Q: What does RPBE give for rhombohedral TaSiC2 (R3m, No. 160)?
A: The cell volume per atom is 13 A^3/atom.

Q: What does PBEsol give for Be3ZnS3Se (R3m)?
A: The cell volume per atom is 16 A^3/atom.